First-principles data

compound, case, method, remark, result
CH3CH2OH(ads) → CH3CHOH(ads) + H(ads) on Ir(111) at a Cl precoverage of 7.8 nm⁻², periodic surface cell of 1.03 square nanometres, r²SCAN+rVV10//rev-vdW-DF2, "the same calculation in rev-vdW-DF2 missed its lab check on clean surfaces' barriers; the search may have missed a lower arrangement of the layer; the barrier may be too low, as DFT didn't follow the whole path", E_TS − E(separately adsorbed products) 0.29 eV; TS energy vs. gas-phase reactant 0.25 eV
the reaction Si2H6* + I* → SiH3SiH2* + HI* on Si-terminated Mo3Si(110) precovered with 5.9 I per nm², 1.35 nm² cell, rev-vdW-DF2, "this method missed its lab check on clean surfaces' barriers; the barrier may be too high, as the path starts above the reactants' lowest state; the layer rearranges into a higher form than its reference, and a lower one may exist", E_TS − E(separately adsorbed products) 1.20 eV
the reaction CH3CH2OH* → CH3CHOH* + H* on Ru(0001) precovered with 9.8 CO per nm², 1.02 nm² cell, RPBE//rev-vdW-DF2, "includes a transfer of charge that depends on the cell, and is probably overstated; the barrier may be too high, as the path starts above the reactants' lowest state", E_TS − E(separately adsorbed products) 1.80 eV
dissociation of adsorbed SiH3CH3 into adsorbed SiH2CH3 and H on CH2CHCH2-precovered Ni/Si-terminated NiSi(111) (1.7 CH2CHCH2/nm²), periodic surface cell of 1.16 square nanometres, RPBE//rev-vdW-DF2, -, "E_TS − E(separately adsorbed products) 1.34 eV; TS energy vs. gas-phase reactant 0.44 eV; ΔE_a,app (covered − clean), with gas-phase reference states -0.04 eV"
"loss of one H atom from adsorbed CH3OH to the Rh(211) surface, leaving CH2OH* and H*, at a CH2CHCH2 precoverage of 2.8 per nm²", periodic surface cell of 1.07 square nanometres, RPBE//rev-vdW-DF2, -, "E_TS − E(separately adsorbed products) 0.72 eV; ΔE_a,app (covered − clean), with gas-phase reference states 0.68 eV"
surface reaction N2O(ad) → NO(ad) + N(ad) on ethylbenzene-modified Mo(110) (1.7 molecules nm⁻²), "1.75 nm² cell, PhEt: ethylbenzene", RPBE//rev-vdW-DF2, the search may have missed a lower arrangement of the layer, E_TS − E(separately adsorbed products) 2.51 eV; TS energy vs. gas-phase reactant -1.35 eV
AlH(CH3)2* → Al(CH3)2* + H* reaction on dmap-precovered (2.4 dmap/nm²) NiAl(110) with Al/Ni termination, "1.64 nm² cell, dmap: 1-dimethylamino-2-propoxide", rev-vdW-DF2, "this method missed its lab check on clean surfaces' barriers; the layer rearranges into a higher form than its reference, and a lower one may exist; the layer rearranges into a lower form than its reference; the layer has a lower arrangement that the search missed; only an estimate, as no saddle converged; the top lies below the separated reactants or products", E_TS − E(separately adsorbed products) -0.02 eV
Al(CH3)3(ads) → Al(CH3)2(ads) + CH3(ads) on Al-terminated CuAl2(001) (θ phase) precovered with 2.2×10¹⁴ dmap per cm², "1.83 nm² cell, dmap: 1-dimethylamino-2-propoxide", r²SCAN+rVV10//rev-vdW-DF2, "the same calculation in rev-vdW-DF2 missed its lab check on clean surfaces' barriers; the surface itself rearranges; the layer rearranges into a higher form than its reference, and a lower one may exist; getting through the layer probably has a higher barrier", E_TS − E(separately adsorbed products) 0.53 eV
"elementary step H2O* → OH* + H* on the Si-precovered (15.8 per nm²) Si-terminated PtSi(011) surface, axes b < a < c", periodic surface cell of 1.58 square nanometres, rev-vdW-DF2, this method missed its lab check on clean surfaces' barriers; the surface itself rearranges; the layer rearranges into a lower form than its reference; an adsorbed state may be short-lived; the search may have missed a lower arrangement of the layer, E_TS − E(separately adsorbed products) 1.78 eV
the reaction SiH2I2* → SiHI2* + H* on Si-terminated tetragonal MoSi2(112) precovered with 4.0 PF3 per nm², 1.24 nm² cell, r²SCAN+rVV10//rev-vdW-DF2, "the same calculation in rev-vdW-DF2 missed its lab check on clean surfaces' barriers; the surface itself rearranges; the layer rearranges into a lower form than its reference; an adsorbed state may be short-lived; the layer has a lower arrangement that the search missed; the search may have missed a lower arrangement of the layer; only an estimate, as no saddle converged", E_TS − E(separately adsorbed products) 2.30 eV
bond scission in SiH3Cl* yielding SiH2Cl* + H* on Si-terminated NbSi2(10-12) after adsorption of an additional 13.7 Si atoms nm⁻², periodic surface cell of 1.53 square nanometres, RPBE//rev-vdW-DF2, the surface itself rearranges; the layer has a lower arrangement that the search missed, E_TS − E(separately adsorbed products) 1.62 eV
Si3H8(ads) → SiH3SiH2(ads) + SiH3(ads) on the Si-terminated (111) surface of CoSi2 at a PF3 precoverage of 1.8 nm⁻², periodic surface cell of 1.12 square nanometres, r²SCAN+rVV10//rev-vdW-DF2, the same calculation in rev-vdW-DF2 missed its lab check on clean surfaces' barriers; an adsorbed state may be short-lived, E_TS − E(separately adsorbed products) 2.51 eV
reaction AlH(CH3)2* → AlH(CH3)* + CH3* on the Al/Co termination of CoAl(110) precovered by Cl at 6.6 per nm², periodic surface cell of 0.91 square nanometres, optB88-vdW//rev-vdW-DF2, "the same calculation in rev-vdW-DF2 missed its lab check on clean surfaces' barriers; a bond is so stretched that an adsorbate may be little more than its pieces; an adsorbed state may be short-lived; the barrier may be too high, as the path starts above the reactants' lowest state; further bonds break past the saddle", E_TS − E(separately adsorbed products) 0.63 eV
reaction Si2H6* → 2 SiH3* on Si-terminated IrSi(011) (axes b < a < c) precovered with 5.1 F per nm², periodic surface cell of 1.57 square nanometres, optB88-vdW//rev-vdW-DF2, "the same calculation in rev-vdW-DF2 missed its lab check on clean surfaces' barriers; only an estimate, as no saddle converged; further bonds break past the saddle", E_TS − E(separately adsorbed products) 2.95 eV
the reaction SiH3CH3* → CH3* + SiH3* on Co/Si-terminated CoSi(100) precovered with 1.9 (EtCp) per nm², 1.56 nm² cell, optB88-vdW//rev-vdW-DF2, the same calculation in rev-vdW-DF2 missed its lab check on clean surfaces' barriers, E_TS − E(separately adsorbed products) 1.05 eV; TS energy vs. gas-phase reactant -0.15 eV
the reaction Ni(CO)4* → Ni(CO)3* + CO* on Si-terminated NiSi2(111) precovered with 15.6 Ni per nm², 1.15 nm² cell, r²SCAN+rVV10//rev-vdW-DF2, the same calculation in rev-vdW-DF2 missed its lab check on clean surfaces' barriers; the saddle is mainly another motion than the bond's breaking, E_TS − E(separately adsorbed products) 2.99 eV; TS energy vs. gas-phase reactant -1.42 eV
"Si3H8* → SiH3SiHSiH3* + H* on CsCl-type RuSi(110), Ru/Si termination, 6.2 CO per nm² precoverage", periodic surface cell of 0.97 square nanometres, optB88-vdW//rev-vdW-DF2, "the same calculation in rev-vdW-DF2 missed its lab check on clean surfaces' barriers; an adsorbed state may be short-lived; the barrier may be too high, as the path starts above the reactants' lowest state", E_TS − E(separately adsorbed products) 0.96 eV
decomposition of Si3H8* to SiH3SiH2* + SiH3* on t-WSi2(112) with Si termination and a precoverage of 4.8 CH3/nm², periodic surface cell of 1.24 square nanometres, optB88-vdW//rev-vdW-DF2, "the same calculation in rev-vdW-DF2 missed its lab check on clean surfaces' barriers; the layer rearranges into a higher form than its reference, and a lower one may exist; the barrier may be too high, as the path starts above the reactants' lowest state; DFT didn't follow the whole path", E_TS − E(separately adsorbed products) 1.10 eV
reaction H2* + Cl* → HCl* + H* on Al-terminated Al3Ta(110) precovered with 8.6 Cl per nm², periodic surface cell of 1.4 square nanometres, rev-vdW-DF2, this method missed its lab check on clean surfaces' barriers; the surface itself rearranges; the layer rearranges into a lower form than its reference; the layer has a lower arrangement that the search missed; may include a further rebuilding of the surface, E_TS − E(separately adsorbed products) 1.57 eV
"H elimination from adsorbed SiH3Cl to adsorbed SiH2Cl on Si-terminated RhSi(011) (MnP-type, lattice axes b < a < c) carrying 8.8 Cl/nm²", periodic surface cell of 1.58 square nanometres, RPBE//rev-vdW-DF2, "the layer rearranges into a higher form than its reference, and a lower one may exist; an adsorbed state may be short-lived", E_TS − E(separately adsorbed products) 1.10 eV
the reaction SiH3Cl* → SiH2Cl* + H* on Si-terminated C54-TiSi2(111) precovered with 4.4 CH3CH(CH3)O per nm², 1.36 nm² cell, r²SCAN+rVV10//rev-vdW-DF2, "the same calculation in rev-vdW-DF2 missed its lab check on clean surfaces' barriers; the surface itself rearranges; the layer rearranges into a higher form than its reference, and a lower one may exist; the layer has a lower arrangement that the search missed; counts from the reactant's rearranged layer; the top may be too high, as its layer is in a higher form than the reactant's; the search may have missed a lower arrangement of the layer", E_TS − E(separately adsorbed products) 0.20 eV
reaction RhCl(CO)* → RhCl* + CO* on the Al/Rh termination of RhAl(110) precovered by Cl at 4.0 per nm², periodic surface cell of 1.01 square nanometres, RPBE//rev-vdW-DF2, "the barrier may be too high, as the path starts above the reactants' lowest state", "E_TS − E(separately adsorbed products) 0.66 eV; ΔE_a,app (covered − clean), with gas-phase reference states 0.53 eV"
the reaction Si3H8* → SiH3SiHSiH3* + H* on Ni-terminated δ-Ni2Si(100) (axes b < a < c) precovered with 13.4 Si per nm², 1.05 nm² cell, optB88-vdW//rev-vdW-DF2, the same calculation in rev-vdW-DF2 missed its lab check on clean surfaces' barriers; the surface itself rearranges, E_TS − E(separately adsorbed products) 1.89 eV